Within OFR2, Hf₂Mo in I4/mmm (with the lattice vectors of Nb₂Mo) is found to have a mean density of states in a window of roughly ±0.2 eV centred on E_F of 1.325 states/eV per atom and a ⟨v_F⟩ of 3.595 10⁵ m/s.